Simulation summary

With HSE06 on r2SCAN geometries, we obtain for cubic ZnS (F-43m) with Cl/(Cl+S) = 6.25% (1.6×10²¹ cm⁻³) (periodically doped with neutral impurities, r2SCAN cell parameters from before doping, excluding SOC) (remark: this method missed its lab check) a calculated band gap change of the undoped host at the same electron concentration in a jellium background of -0.174 eV.